Computed values

Task: estimate the r2SCAN result for huntite-type TmAl3B4O12 (remark: 4f levels left out).
Answer: distance to the convex hull 0.0 meV per atom and crystallographic density Dx 4.53 g/cm³